When YCrCl6 [C2] is calculated with r²SCAN+U+rVV10 shifted to the HSE06 gap, the refractive index extrapolated to infinite wavelength is 1.84, the ion-clamped dielectric constant is 3.37, the n at 589 nm is 1.88, the static electronic birefringence is 0.040, the birefringence value (Δn) at λ = 589 nm is 0.045 and the Abbe's number is 28.
We ran r²SCAN+rVV10 shifted to the HSE06 gap on (NO2)SbF6 [Cmmm] and found that its refractive index extrapolated to infinite wavelength is 1.50, its ion-clamped dielectric constant is 2.25, its n at 589 nm is 1.51, its static electronic birefringence is 0.242, its birefringence value (Δn) at λ = 589 nm is 0.254 and its Abbe's number is 66.
When Rb2NaCmBr6 [Fm-3m] is calculated with r²SCAN+rVV10 shifted to the HSE06 gap, the refractive index extrapolated to infinite wavelength is 1.71, the ion-clamped dielectric constant is 2.91, the n at 589 nm is 1.73, the Abbe's number is 37, the absorption threshold for vertical transitions at α = 1 μm⁻¹ is 5.38 eV and the theoretical onset energy in excess of the band gap Eg is 0.15 eV.
We ran r²SCAN+U shifted to the HSE06 gap on AgFe(SeO3)2 [Pna2_1] and found that its refractive index extrapolated to infinite wavelength is 2.02, its ion-clamped dielectric constant is 4.09, its n at 589 nm is 2.10, its static electronic birefringence is 0.080, its birefringence value (Δn) at λ = 589 nm is 0.093 and its Abbe's number is 16.
We ran r²SCAN+rVV10 shifted to the HSE06 gap on K2CeS3 [C2/m] and found that its refractive index extrapolated to infinite wavelength is 2.24, its ion-clamped dielectric constant is 5.04, its n at 589 nm is 2.54, its static electronic birefringence is 0.172, its birefringence value (Δn) at λ = 589 nm is 0.336 and its absorption threshold for vertical transitions at α = 1 μm⁻¹ is 2.53 eV.
We ran r²SCAN shifted to the HSE06 gap on Ba9Ca3Mo4N16 [P21] and found that its refractive index extrapolated to infinite wavelength is 2.35, its ion-clamped dielectric constant is 5.50, its n at 589 nm is 2.48, its static electronic birefringence is 0.007, its birefringence value (Δn) at λ = 589 nm is 0.012 and its Abbe's number is 13.
When Rb2Ag2MgBr6 [C2/m] is calculated with r²SCAN+rVV10 shifted to the HSE06 gap, the refractive index extrapolated to infinite wavelength is 1.84, the ion-clamped dielectric constant is 3.38, the n at 589 nm is 1.89, the static electronic birefringence is 0.087, the birefringence value (Δn) at λ = 589 nm is 0.098 and the Abbe's number is 23.
When MgSb2O2(PO4)2 [P1] is calculated with r²SCAN shifted to the HSE06 gap, the refractive index extrapolated to infinite wavelength is 1.77, the ion-clamped dielectric constant is 3.12, the n at 589 nm is 1.80, the static electronic birefringence is 0.092, the birefringence value (Δn) at λ = 589 nm is 0.117 and the Abbe's number is 27.
We ran r²SCAN shifted to the HSE06 gap on Ba4SnF10 [I4/m] and found that its refractive index extrapolated to infinite wavelength is 1.59, its ion-clamped dielectric constant is 2.53, its n at 589 nm is 1.61, its static electronic birefringence is 0.000, its birefringence value (Δn) at λ = 589 nm is 0.001 and its Abbe's number is 48.
We ran r²SCAN shifted to the HSE06 gap on AgAsO3 [C2/m] and found that its refractive index extrapolated to infinite wavelength is 2.02, its ion-clamped dielectric constant is 4.08, its n at 589 nm is 2.09, its static electronic birefringence is 0.070, its birefringence value (Δn) at λ = 589 nm is 0.103 and its absorption threshold for vertical transitions at α = 1 μm⁻¹ is 2.80 eV.
When Sr2ZnRhO6 [R-3] is calculated with r²SCAN shifted to the HSE06 gap, the refractive index extrapolated to infinite wavelength is 3.09, the ion-clamped dielectric constant is 9.55, the n at 589 nm is 2.15, the static electronic birefringence is 0.061, the birefringence value (Δn) at λ = 589 nm is 0.426 and the absorption threshold for vertical transitions at α = 1 μm⁻¹ is 1.32 eV.
We ran r²SCAN+rVV10 shifted to the HSE06 gap on ordered CsNa0.5Li1.5As [Pm] and found that its refractive index extrapolated to infinite wavelength is 2.45, its ion-clamped dielectric constant is 6.02, its n at 589 nm is 2.96, its static electronic birefringence is 0.151, its birefringence value (Δn) at λ = 589 nm is 0.583 and its absorption threshold for vertical transitions at α = 1 μm⁻¹ is 1.69 eV.
When Cd6PdO8 [Fm-3m] is calculated with r²SCAN shifted to the HSE06 gap, the refractive index extrapolated to infinite wavelength is 2.26, the ion-clamped dielectric constant is 5.10, the n at 589 nm is 2.38, the absorption threshold for vertical transitions at α = 1 μm⁻¹ is 3.24 eV, the theoretical onset energy in excess of the band gap Eg is 1.71 eV and the absorption threshold for vertical transitions at α = 10 μm⁻¹ is 3.63 eV.
When CsScV2O7 [C2] is calculated with r²SCAN shifted to the HSE06 gap, the refractive index extrapolated to infinite wavelength is 1.81, the ion-clamped dielectric constant is 3.26, the n at 589 nm is 1.85, the static electronic birefringence is 0.135, the birefringence value (Δn) at λ = 589 nm is 0.152 and the Abbe's number is 28.
When MgCr2O2(PO4)2 [P-1] is calculated with r²SCAN+U shifted to the HSE06 gap, the refractive index extrapolated to infinite wavelength is 2.44, the ion-clamped dielectric constant is 5.97, the static electronic birefringence is 1.219, the birefringence value (Δn) at λ = 589 nm is 1.086, the absorption threshold for vertical transitions at α = 1 μm⁻¹ is 1.67 eV and the theoretical onset energy in excess of the band gap Eg is 0.45 eV.
We ran r²SCAN+rVV10 shifted to the HSE06 gap on C12H14ClNO2S [P-1] and found that its refractive index extrapolated to infinite wavelength is 1.77, its ion-clamped dielectric constant is 3.12, its n at 589 nm is 1.82, its static electronic birefringence is 0.427, its birefringence value (Δn) at λ = 589 nm is 0.500 and its Abbe's number is 20.
When PbUO4 [Pbcm] is calculated with r²SCAN shifted to the HSE06 gap, the refractive index extrapolated to infinite wavelength is 2.23, the ion-clamped dielectric constant is 4.99, the n at 589 nm is 2.31, the static electronic birefringence is 0.103, the birefringence value (Δn) at λ = 589 nm is 0.099 and the Abbe's number is 23.
When Na2(BrO3)(ClO3) [P21] is calculated with r²SCAN shifted to the HSE06 gap, the refractive index extrapolated to infinite wavelength is 1.67, the ion-clamped dielectric constant is 2.78, the n at 589 nm is 1.69, the static electronic birefringence is 0.022, the birefringence value (Δn) at λ = 589 nm is 0.025 and the Abbe's number is 44.
When ZrCuSiAs-type CaFeAsF is calculated with r²SCAN shifted to the HSE06 gap, the refractive index extrapolated to infinite wavelength is 3.12, the ion-clamped dielectric constant is 9.73, the n at 589 nm is 4.01, the static electronic birefringence is 0.895, the birefringence value (Δn) at λ = 589 nm is 1.525 and the absorption threshold for vertical transitions at α = 1 μm⁻¹ is 1.12 eV.
When YGeSbO5 [Pbca] is calculated with r²SCAN shifted to the HSE06 gap, the refractive index extrapolated to infinite wavelength is 1.99, the ion-clamped dielectric constant is 3.96, the n at 589 nm is 2.04, the static electronic birefringence is 0.018, the birefringence value (Δn) at λ = 589 nm is 0.021 and the Abbe's number is 30.
When Cs2KScBr6 [Fm-3m] is calculated with r²SCAN+rVV10 shifted to the HSE06 gap, the refractive index extrapolated to infinite wavelength is 1.74, the ion-clamped dielectric constant is 3.03, the n at 589 nm is 1.78, the Abbe's number is 28, the absorption threshold for vertical transitions at α = 1 μm⁻¹ is 4.90 eV and the theoretical onset energy in excess of the band gap Eg is 0.20 eV.
When Tl2YNpCl8 [P2/m] is calculated with r²SCAN+rVV10 shifted to the HSE06 gap, the refractive index extrapolated to infinite wavelength is 1.80, the ion-clamped dielectric constant is 3.24, the n at 589 nm is 1.84, the static electronic birefringence is 0.116, the birefringence value (Δn) at λ = 589 nm is 0.130 and the Abbe's number is 29.
When C12H22CoO6 [P-1] is calculated with r²SCAN+rVV10 shifted to the HSE06 gap, the refractive index extrapolated to infinite wavelength is 1.62, the ion-clamped dielectric constant is 2.61, the n at 589 nm is 1.64, the static electronic birefringence is 0.206, the birefringence value (Δn) at λ = 589 nm is 0.231 and the Abbe's number is 34.
We ran r²SCAN+U shifted to the HSE06 gap on beta-CrPO4 [Cmcm] and found that its refractive index extrapolated to infinite wavelength is 1.85, its ion-clamped dielectric constant is 3.42, its n at 589 nm is 1.88, its static electronic birefringence is 0.063, its birefringence value (Δn) at λ = 589 nm is 0.065 and its Abbe's number is 40.